{"compound": "free-standing (001) slab of monoclinic (P21/c) ZrO₂ with 6 cation layers", "system": "2×1 cell with bare faces: 2 In substituted for Zr, 1 V_O, 54 Å² cell, dopant layer = 2nd cation layer from the surface", "method": "LDA on r²SCAN+rVV10 geometries", "remark": "the same calculation in r2SCAN+rVV10 missed its lab check; the doped film is only metastable with the dopants in the middle", "segregation energy from the film's middle (negative if favorable) [eV per In]": -0.144}